[r²SCAN] niobium carbide (NbC) (#225), interstitial Si diffusion: Bader charge of Si in the lowest-energy configuration = 2.54 e, m_Si, lowest-energy state = 0 μ_B, defect-induced volume change upon relaxation, lowest-energy state = 16.6 Å³, closest Si-C contact in the lowest-energy structure = 1.86 Å, closest Si-Nb contact in the lowest-energy structure = 2.35 Å
[ωB97M-V/C-PCM//B3LYP-D4 with no outer waters] reaction [Zr(OH)2(H2O)6]²⁺ + C2H6O2 ⇌ [Zr(C2H5O2)(OH)(H2O)5]²⁺ + 2 H2O in aqueous solution, ligand, in any protonation state: ethylene glycol (remark: not checked against measurements, and ωB97M-V/SMD's mean absolute error on binding constants is 9.3 log units): logarithm of the equilibrium constant (log_10 K) at 25 °C = 1.3
[ωB97M-V//ωB97X-D3(BJ)] gaseous P(OtBu)2, name: bis(tert-butoxo)phosphorus (remark: not checked against measurements): AEA = 0.64 eV
[r2SCAN+rVV10] amorphous Si3N4 slab bearing 4.3 NH2 and 4.3 NH per square nanometer of surface, band of the antisymmetric N-H stretch of hydrogen-bonded NH2 bonded to Si (one mode per cell) at the reacting site before the step N-H* + Hf(NMe2)4 → N-Hf(NMe2)3* + HNMe2, 1.2 nm² per periodic cell (remark: such values missed their lab check in r2SCAN+rVV10; one small patch, and a learned potential made the glass; rough for a hydrogen-bonded group): anharmonic vibrational frequency in the Morse approximation = 3483 cm-1
[r2SCAN ΔSCF on r2SCAN+rVV10 geometries] bare β-Ga2O3(010), F atom (bonded to C; F-C 1.33 Å; one of 3 alike) of intact adsorbed hexafluoroacetylacetone (enol), coverage 0.73 per nm² (remark: its lab check passed, but had no case like this; the surface is metastable, as it has a lower form; at best metastable, as a reacted form is lower; a bond of the surface opens): F 1s BE (vs. E_vac of the adsorbate-free surface, one-point calibration to experiment) = 693.78 eV
[r²SCAN] rhodium aluminide (RhAl) (#221), under uniaxial tension along [111], all other stress components relaxed (remark: past the first instability in r2SCAN): frequency of the softest non-translational phonon mode in a small supercell under 17.5% tensile strain (negative values denote imaginary modes) = -1.03 THz
[PBEsol on r2SCAN geometries] niobium nitride (NbN) (#187), Ni incorporated on the N sublattice (Ni_N) (remark: not checked against measurements): Ni impurity formation energy, referenced to bulk Ni and N2 = 7.28 eV
[transition-state theory on RPBE//r2SCAN+rVV10] hydroxylated monoclinic ZrO2(-111), with 4.5 bridging OH per nm², reaction O-Zr(C5H5)(NMe2)2* + O3 → O-Zr(C5H5)(NMe2)(NMeCH2-OOOH)* (oxidant's insertion; following O-H* + ZrCp(NMe2)3 → O-Zr(C5H5)(NMe2)2* + HNMe2; the grafted Zr is bonded to two O of the surface), 1.33 nm² cell (remark: not checked against measurements; a barrierless path may exist; a lower path may exist; a spin crossing wasn't calculated; an electron probably moves on adsorption; one determinant describes ozone poorly; other bonds change too; the surface has already gained unpaired spins): log k (base 10, s⁻¹) referenced to the adsorbed state, T = 100 °C = 4.7, log k (base 10, s⁻¹) referenced to the adsorbed state, T = 200 °C = 6.4
[DD-PBE0 on HSE06 geometries] 4H-silicon carbide (#186), C–Mg defect pair (C_i–Mg_Si), 4H polytype, charge +1, spin 1/2, on the quasi-cubic site of Si, about Cs symmetry, nucleus: Si with 4 C at 1.88 to 1.91 Å, 2.39 Å from the atom with the most spin: local spin population from Voronoi analysis = 0.041 electrons
[r2SCAN ΔSCF on HSE06 geometries] Al2O3-covered GaN(0001), Al atom (bonded to 1 H at 1.66 Å and 5 O at 1.80 to 2.01 Å; bonded to the added H; 3.6 Å into the amorphous Al2O3 from the interface at the N face (000-1) of GaN) at interstitial H (charge -1; 3.2 Å into the amorphous Al2O3 from the interface at the N face (000-1) of GaN) in a stack (remark: atoms' shifts narrowly missed their lab check; one small model of the interface; the glass has partly ordered; includes a wider rearrangement of the stack; the frozen core made Al's shifts 12% off in test molecules): Al 2p core-level shift relative to the same atom in the defect-free structure = -0.90 eV
[RPBE] Cl at the coincidence-site interface formed by Ru(0001) and low (α) quartz SiO2(0001) with O termination, Γ = 1/0.82 atoms/nm², 13:4 interface supercell, twisted by 13.9°, SiO2 lattice strained -0.9% and -0.9% (remark: not checked against measurements; an idealized interface, with no sites tried inside the SiO2; a lower, rearranged form isn't counted; may depend strongly on the coverage): lowest segregation energy, referenced to a substitutional site in bulk Ru (negative values favour segregation) = -3.19 eV
[LAK with a full core hole on r2SCAN geometries] gallium zinc oxide (amorphous, 5 Ga per 1 Zn), O atom (neighbours Ga at 1.83 Å (which has 5 O), Ga at 1.84 Å (4 O), Zn at 2.11 Å (5 O)), defect-free, melt-quenched sample 3, broadened by 1 eV, energy scale aligned to the experimental peak of ZnO (remark: such values missed their lab check; a learned potential made the glass): photon energy at which the O K-edge absorption cross section first reaches 0.25 Mb = 532.42 eV, O K-edge XAS centroid (528–548 eV) = 538.39 eV, position of the only O K-edge absorption peak = 534.6 eV
[PBEsol] cluster of 6 Ti atoms on the bare RuAl(110) surface, lowest-energy 3D or upright configuration: d_min(Ti-Ti) in the cluster = 2.46 Å, shortest bond length to surface Ru = 2.27 Å, overall charge state of the cluster from Bader charge analysis = 3.15 e, cluster net spin magnetic moment from Hirshfeld analysis = 2.2 μ_B, cluster–support adhesion energy, E_adh (gas-phase cluster fixed in the adsorbed geometry as reference, positive for binding) = 20.37 eV
[LAK on r2SCAN geometries] amorphous In-Ga oxide (In:Ga = 1:5), H atom (neighbours Ga at 1.52 Å (which has 3 O), In at 2.30 Å (6 O); nearest O at 2.19 and 2.60 Å) at interstitial H (charge -1; as H on metal; nearest metals Ga at 1.5 Å, In at 2.3 Å, Ga at 2.3 Å, Ga at 3.5 Å and Ga at 3.5 Å) (remark: such values missed their lab check, which had only other elements; a learned potential made the glass; usually not the lowest form at this charge; includes a lasting rearrangement of the glass): electric quadrupole coupling constant C_Q of the ²H nucleus = 0.088 MHz, quadrupolar asymmetry parameter ηQ = 0.23
[r2SCAN on HSE06 geometries] bixbyite In2O3 (Ia-3), Mg on In's site next to N on O's site, charge +1, spin 1/2, on the In site with 6 O at a mean 2.19 Å, about C1 symmetry, nucleus: In with 5 O at 2.08 to 2.20 Å, 3.06 Å from the atom with the most spin: ¹¹⁵In nuclear quadrupole coupling constant = -111 MHz, local spin population from Voronoi analysis = 0.002 electrons
[LAK on r2SCAN geometries] amorphous In-Ga-Zn oxide (In:Ga:Zn = 3:1:1), O atom (bonded to 2 In, 1 Ga and 1 Zn; 2.88 Å from the defect) at an O vacancy (charge +2; the missing O was bonded to 3 In and 1 Zn; nearest metals Zn at 2.1 Å, In at 2.3 Å, In at 2.4 Å, In at 2.6 Å and Ga at 3.8 Å) (remark: such values missed their lab check; a learned potential made the glass): ¹⁷O quadrupolar coupling constant C_Q = 3.14 MHz